At the vdW-DF3-opt1 level, Zn-site Cd (CdZn) in La4Pt3Zn intermetallic (Pmm2, no. 25) (1-in-4 replacement) shows a DOS within ~0.4 eV of EF of 0.810 states/eV per atom.
According to r²SCAN, a neutral Se-on-Si antisite in Y8Si3Te3Se (R-3m) (30-atom cell) has a DOS within ~0.4 eV of EF of 0.390 states/eV per atom.
At the HISS level, Al-site Pt (PtAl) (site 3 of 3) in WAl5 intermetallic (P6322, no. 182) (1-in-30 replacement) shows a DOS within ~0.4 eV of EF of 0.142 states/eV per atom.
At the r2SCAN+rVV10 level, a neutral Ti-site vacancy (VTi) (site 1 of 3) in zirconium titanium niobium nitride Zr2Ti3NbN6 (Pmm2, no. 25) (48-atom supercell) shows a DOS within ~0.4 eV of EF of 0.381 states/eV per atom.
At the HSE level, Ru substituting for Al (site 2 of 3) in MoAl5 (P6322) (1 in 40) shows a DOS within ~0.4 eV of EF of 0.199 states/eV per atom.
According to r²SCAN, Ti6Ga2C (Fm-3m) has a DOS within ~0.4 eV of EF of 0.917 states/eV per atom, a spin polarization around the Fermi energy of -13.10 % and a maximum local spin moment of 0.366 μB.
At the r²SCAN level, Sc-site Mg (MgSc) in NiAs-type ScTe (12.5% Mg-doped) shows a DOS within ~0.4 eV of EF of 0.660 states/eV per atom.
According to GGA-PBEsol, Fe-site Ge (GeFe) in FeIr3 intermetallic (Pm-3m, no. 221) (1-in-8 replacement) (remark: doubtful) has a DOS within ~0.4 eV of EF of 1.122 states/eV per atom, a spin polarization around the Fermi energy of 15.56 %, a net μ_spin per cell of 11.02 μB and a maximum local spin moment of 2.483 μB.
At the rSCAN level, a neutral Y-site vacancy (VY) in strontium calcium yttrium selenide SrCa2YSe4 (P2/m, no. 10) (32-atom supercell) shows a DOS within ~0.4 eV of EF of 0.156 states/eV per atom.
At the HISS level, As substituting for Ge (site 1 of 4) in Ge2Si3C2 (R3m) (1 in 12) shows a DOS within ~0.4 eV of EF of 0.087 states/eV per atom.
According to r2SCAN+SOC, a neutral H interstitial defect (H_i) in Mg8LaZn4 intermetallic (I4/mmm, no. 139) (52-atom supercell) (remark: doubtful) has a DOS within ~0.4 eV of EF of 0.299 states/eV per atom.
According to GGA-PBEsol, the neutral N self-interstitial (N_i) in Ti3GeN (Cmcm, no. 63) (30-atom supercell) has a DOS within ~0.4 eV of EF of 0.540 states/eV per atom.
At the HSE level, Ga8Al2N4As3P3 (Pm, no. 6) shows a DOS within ~0.4 eV of EF of 0.044 states/eV per atom.
At the r²SCAN level, Zr-site Nb (NbZr) in yttrium zirconium nitride Y3Zr2N4 (P-3m1, no. 164) (1-in-8 replacement) shows a DOS within ~0.4 eV of EF of 0.366 states/eV per atom.
According to N12, Al substituting for Si in Mo6GaSi (Pm-3) (1 in 4) has a DOS within ~0.4 eV of EF of 0.487 states/eV per atom.
According to r²SCAN, Ru-site Pd (PdRu) (next to 3 Ga, 5 Nb and 6 Ru) in Nb3Ru4Ga intermetallic (R-3m, no. 166) (6.25% Pd-doped) has a DOS within ~0.4 eV of EF of 0.649 states/eV per atom.
According to r2SCAN+rVV10, CrB-type ScSi has a DOS within ~0.4 eV of EF of 0.486 states/eV per atom.
At the GGA-PBEsol level, Pr-site La (LaPr) in NaCl-type PrO (1-in-16 replacement) shows a DOS within ~0.4 eV of EF of 2.858 states/eV per atom, a spin polarization around the Fermi energy of 81.13 %, a net μ_spin per cell of 32.8 μB and a maximum local spin moment of 1.901 μB.
According to AM05, Ti-site Ca (CaTi) in C15 TiCr2 (1-in-8 replacement) has a DOS within ~0.4 eV of EF of 0.919 states/eV per atom.
At the r2SCAN+rVV10 level, Ni3AuC (Pm-3m) shows a DOS within ~0.4 eV of EF of 0.832 states/eV per atom, a spin polarization around the Fermi energy of -15.89 % and a maximum local spin moment of 0.277 μB.
At the HSE level, ZrTaIr2Si2 (P21/m) shows a DOS within ~0.4 eV of EF of 0.358 states/eV per atom.
At the LDA level, a neutral Bi-on-S antisite (BiS) in AuBiOS (Cmme, no. 67) (32-atom supercell) shows a DOS within ~0.4 eV of EF of 0.160 states/eV per atom.
At the GGA-PBEsol level, Hf2Cu2Ga (P4/mbm) shows a DOS within ~0.4 eV of EF of 0.619 states/eV per atom.
At the r²SCAN level, Ge-site Fe (FeGe) in inverse Heusler Mn2CoGe (F-43m, no. 216) (1-in-8 replacement) (remark: doubtful: the average over energy may be far from the value at the Fermi level itself, and can even change the other way) shows a DOS within ~0.4 eV of EF of 0.547 states/eV per atom and a spin polarization around the Fermi energy of -32.33 %.
According to mBEEF, the neutral Mg self-interstitial (Mg_i) in magnesium yttrium tin nitride Mg2YSnN (P4/mmm, no. 123) (30-atom supercell) has a DOS within ~0.4 eV of EF of 0.220 states/eV per atom.
At the r²SCAN level, Zr3RhCu2Al3 intermetallic (P31m, no. 157) shows a DOS within ~0.4 eV of EF of 0.701 states/eV per atom.
According to r²SCAN, B-site O (OB) (site 1 of 4) in iron nickel boride FeNi5B6 (Amm2, no. 38) (1-in-18 replacement) has a DOS within ~0.4 eV of EF of 0.353 states/eV per atom, a spin polarization around the Fermi energy of -6.26 %, a net μ_spin per cell of 4.96 μB and a maximum local spin moment of 1.792 μB.
According to HSE, Ga-site Zn (ZnGa) (8-fold site) in Sr2Pt4PdGa3 intermetallic (P-4m2, no. 115) (1-in-12 replacement) has a DOS within ~0.4 eV of EF of 0.318 states/eV per atom.
According to LDA, Sc4AsSbBi2 (P2/m, no. 10) has a DOS within ~0.4 eV of EF of 0.259 states/eV per atom.
According to GGA-PBEsol, Zr2RhNiCu2In2 (P-4m2, no. 115) has a DOS within ~0.4 eV of EF of 0.574 states/eV per atom.
According to r2SCAN+D3(BJ)-ATM, a neutral Al-on-Sb antisite (AlSb) in francium aluminum antimonide Fr2AlSb2 (C2/c, no. 15) (30-atom supercell) has a DOS within ~0.4 eV of EF of 0.543 states/eV per atom.
At the rev-vdW-DF2 level, Se-site Sn (SnSe) in 1T-PtSe2 (1-in-18 replacement) shows a DOS within ~0.4 eV of EF of 0.260 states/eV per atom.